Calculated properties

Calculations on ordered PtS0.75Se0.75Te0.5 (Pm) with PBE+D3(BJ) yield a heat of formation of -0.39 eV per atom. Calculations on CuRh (Pm-3m) with GGA-PBEsol yield a heat of formation of 0.18 eV per atom. With DFT-LDA, we obtain for CN3Nb4 (P3m1) a heat of formation of -1.19 eV per atom. With WC, we obtain for AgAu2Sb (P-6m2) (remark: doubtful: it includes the strain energy of another functional's geometry) a heat of formation of 0.12 eV per atom. Experiment gives ZrSiO4 (phase not stated) a formation enthalpy of -2033 kJ/mol (298 K). Calculations on ZrSiO4 (I41md) with TPSS (remark: doubtful: it includes the strain energy of another functional's geometry) yield a heat of formation of -2.92 eV per atom. With GGA-PBE, we obtain for Bi2FeAlO6 (P4/mmm) a heat of formation of -1.46 eV per atom. Calculations on Sc3In2Al3N8 (Cm) with SCAN (remark: doubtful: it includes the strain energy of another functional's geometry) yield a heat of formation of -1.23 eV per atom. In experiments on AsSc (Fm-3m), the formation enthalpy is -65.2 kcal/mol (NaCl structure). Calculations on B1 AsSc with r²SCAN yield a heat of formation of -1.61 eV per atom. With TPSS, we obtain for GePbSe3 (R3m) (remark: doubtful: it includes the strain energy of another functional's geometry) a heat of formation of -0.22 eV per atom. Calculations on NbTi2W3N6 (P3m1) with RPBE yield a heat of formation of -0.60 eV per atom. With r2SCAN+SOC, we obtain for B2 PdBe (Pm-3m) (remark: doubtful: it includes the strain energy of another functional's geometry) a heat of formation of -0.58 eV per atom. Calculations on ordered InSe0.5S0.5 (P-6m2) with DFT-LDA (remark: doubtful: it includes the strain energy of another functional's geometry) yield a heat of formation of -0.53 eV per atom.